First-principles data

When bct In ((100) biaxial strain, ε_∥ = +3%, ε_⊥ = 0) is calculated with r2SCAN, the mean distance to the nearest neighbour is 3.214 Å, the shortest distance from In to its first shell of neighbours is 3.214 Å and the longest distance from In to its first shell of neighbours is 3.489 Å.
When Cs2KZrOH5 [I4mm] (ε = +1% along [100], all other strain components zero) is calculated with r2SCAN, the mean distance to the nearest neighbour is 2.321 Å, the shortest distance from Cs to its first shell of neighbours is 3.243 Å and the longest distance from Cs to its first shell of neighbours is 3.481 Å.
When Hf2CSn MAX phase (+4.5% [1-100]/[0001] shear strain) is calculated with r2SCAN, the mean distance to the nearest neighbour is 2.445 Å, the shortest distance from Hf to its first shell of neighbours is 2.261 Å and the longest distance from Hf to its first shell of neighbours is 2.297 Å.
When TaWSe3Te [P3m1] (+4.5% [0001]/[1-100] shear strain) is calculated with r²SCAN+D3(BJ), the mean distance to the nearest neighbour is 2.592 Å, the shortest distance from Ta to its first shell of neighbours is 2.560 Å and the longest distance from Ta to its first shell of neighbours is 2.768 Å.
When Pb2Mg2S3Se [R-3m] (on the lattice of Pb2Cd2S3Se) is calculated with r2SCAN, the mean distance to the nearest neighbour is 2.843 Å and the mean distance from the Mg site to its 6 nearest neighbours is 2.746 Å.
When ordered InSe0.75S0.25 [R3m] (ε = +1% along [11-20], all other strain components zero) is calculated with r²SCAN+D3(BJ), the mean distance to the nearest neighbour is 2.616 Å, the shortest distance from Se to its first shell of neighbours is 2.636 Å and the longest distance from Se to its first shell of neighbours is 2.642 Å.
We ran r2SCAN on TaRhPb [F-43m] (in the unit cell of TaRhSn) and found that its mean distance to the nearest neighbour is 2.668 Å and its mean distance from the Pb site to its 4 nearest neighbours is 2.668 Å.
We ran r2SCAN on Sn3HfO8 [C2/m] (on the lattice of Sn3GeO8) and found that its mean distance to the nearest neighbour is 2.009 Å and its mean distance from the Hf site to its 6 nearest neighbours is 2.041 Å.
When Pb4CdSTe4 [R-3m] (ε = +3% along [1-100], all other strain components zero) is calculated with HSE06, the mean distance to the nearest neighbour is 3.103 Å, the shortest distance from S to its first shell of neighbours is 3.021 Å and the longest distance from S to its first shell of neighbours is 3.148 Å.
We ran r2SCAN on AlIn3N4 [P-43m] (on the lattice of ScIn3N4) and found that its mean distance to the nearest neighbour is 2.064 Å and its mean distance from the Al site to its 4 nearest neighbours is 1.972 Å.
We ran r2SCAN on ferroelectric LiNbO3 (ε = +2.4% along [0001], all other strain components zero) and found that its mean distance to the nearest neighbour is 1.916 Å, its shortest distance from O to its first shell of neighbours is 1.876 Å and its longest distance from O to its first shell of neighbours is 2.252 Å.
We ran r2SCAN on Mg3ZrIr4 [P4/mmm] (in the unit cell of Mg3TaIr4) and found that its mean distance to the nearest neighbour is 2.679 Å and its mean distance from the Zr site to its 8 nearest neighbours is 2.713 Å.
We ran r2SCAN on Ga7As6Sb [R3m] (in the unit cell of In7As6Sb) and found that its mean distance to the nearest neighbour is 2.642 Å and its mean distance from the Ga site to its 4 nearest neighbours is 2.675 Å.
We ran r2SCAN on ordered Rb0.5K0.5MgAs [P4mm] (in the unit cell of RbKMg2P2) and found that its mean distance to the nearest neighbour is 2.926 Å and its mean distance from the As site to its 4 nearest neighbours is 2.676 Å.
When MgNb2O5 [Cmcm] (in the unit cell of MgTi2O5) is calculated with r2SCAN, the mean distance to the nearest neighbour is 1.930 Å and the mean distance from the Nb site to its 6 nearest neighbours is 2.039 Å.
We ran r2SCAN on Ta2NbRu [P4/mmm] (-2.25% biaxial strain in the (100) plane, other dimensions held) and found that its mean distance to the nearest neighbour is 2.723 Å, its shortest distance from Ru to its first shell of neighbours is 2.723 Å and its longest distance from Ru to its first shell of neighbours is 2.765 Å.